Calculated properties

According to LDA, LaPb3 [Pm-3m] has a formation energy from the elements of -0.53 eV/atom. As measured, it has a formation enthalpy of -49.18 kcal/mol (AuCu3 type, 298 K, DTA).